r2SCAN ΔSCF on r2SCAN+rVV10 geometries predicts that an S atom (in SH; bonded to H, and to Zn of the surface; accepting 2 H bonds from O, donating an H bond to O) of reacted H2S (split into SH (on Zn) and H (on O)) on amorphous InGaZnO₄ with 6.9 OH groups/nm² (adsorbed at a surface density of 0.86 × 10¹⁴ per cm²) (remark: not checked against measurements; one small patch, and a learned potential made the glass; the surface is metastable, as it has a lower form; other products may be lower) has a core-level S 2p3/2 binding-energy shift (relative to S bonded to 2 H in gaseous H2S) of -3.64 eV, an initial-state part of the S 2p3/2 shift (relative to S bonded to 2 H in gaseous H2S) of -1.12 eV and a final-state (screening) part of the S 2p3/2 shift (relative to S bonded to 2 H in gaseous H2S) of -2.52 eV.

PBEsol ΔSCF on r2SCAN+rVV10 geometries predicts that an S atom (bonded to 2 H, and to 2 Mo of the surface) of intact adsorbed H2S on uncovered (110) face of molybdenum (adsorbed at a surface density of 0.89 × 10¹⁴ per cm²) (remark: not checked against measurements; at best metastable, as a reacted form is lower) has a core-level S 2p3/2 binding-energy shift (relative to S bonded to 2 H in gaseous H2S, after adding the adsorbate-free surface's work function) of -1.28 eV.

RPBE ΔSCF on r2SCAN+rVV10 geometries gives an S atom (in CH3O3S; bonded to 3 O and C) of reacted MeSO3H (split into CH3O3S (on Ru) and H (on O)) on Ru(0001)-(2×2) with 0.25 ML of O in hcp sites (adsorbed at a surface density of 0.99 × 10¹⁴ per cm²) (remark: not checked against measurements; other products may be lower) a core-level S 2p3/2 binding-energy shift (relative to S bonded to 3 O and C in gaseous MeSO3H, after adding the adsorbate-free surface's work function) of -1.27 eV.

r2SCAN ΔSCF on r2SCAN+rVV10 geometries predicts that an S atom (bonded to H and C, and to Ti of the surface) of intact adsorbed PhSH on clean TiN(100) surface (adsorbed at a surface density of 0.86 × 10¹⁴ per cm²) (remark: not checked against measurements) has a core-level S 2p3/2 binding-energy shift (relative to S bonded to H and C in gaseous PhSH, after adding the adsorbate-free surface's work function) of -2.16 eV, an initial-state part of the S 2p3/2 shift (relative to S bonded to H and C in gaseous PhSH, after adding the adsorbate-free surface's work function) of 0.80 eV and a final-state (screening) part of the S 2p3/2 shift (relative to S bonded to H and C in gaseous PhSH, after adding the adsorbate-free surface's work function) of -2.96 eV.

RPBE ΔSCF on r2SCAN+rVV10 geometries predicts that an S atom (bonded to H and C, and to Co of the surface) of intact adsorbed BuSH on CoSi₂(111) (bare, Si-Co-Si termination) (adsorbed at a surface density of 0.91 × 10¹⁴ per cm²) (remark: not checked against measurements) has a core-level S 2p3/2 binding-energy shift (relative to S bonded to H and C in gaseous BuSH, after adding the adsorbate-free surface's work function) of -0.43 eV.

HSE06 ΔSCF on r2SCAN+rVV10 geometries predicts that an S atom (bonded to 2 H, and to Hf of the surface; donating an H bond to O) of intact adsorbed H2S on hydroxylated monoclinic HfO2(-111), with 2.3 terminal OH and 2.3 bridging OH per nm² (coverage 0.76 per nm²) (remark: not checked against measurements) has a core-level S 2p3/2 binding-energy shift (relative to S bonded to 2 H in gaseous H2S) of -1.74 eV.

r2SCAN ΔSCF on r2SCAN+rVV10 geometries gives an S atom (bonded to C, and to Si of the surface) of intact adsorbed COS on clean Si(100)-p(2×2) surface with asymmetric dimers (adsorbed at a surface density of 0.85 × 10¹⁴ per cm²) (remark: not checked against measurements; partly dissociated, with a bond stretched by over 18%) a core-level S 2p3/2 binding-energy shift (relative to S bonded to C in gaseous COS) of -3.93 eV, an initial-state part of the S 2p3/2 shift (relative to S bonded to C in gaseous COS) of -0.54 eV and a final-state (screening) part of the S 2p3/2 shift (relative to S bonded to C in gaseous COS) of -3.39 eV.

PBEsol ΔSCF on r2SCAN+rVV10 geometries gives an S atom (in C2H5S; bonded to C, and to 3 Co of the surface) of reacted EtSH (split into C2H5S (on Co) and H (on Co)) on uncovered (0001) face of cobalt (adsorbed at a surface density of 1.19 × 10¹⁴ per cm²) (remark: not checked against measurements; other products may be lower) a core-level S 2p3/2 binding-energy shift (relative to S bonded to H and C in gaseous EtSH, after adding the adsorbate-free surface's work function) of -1.79 eV.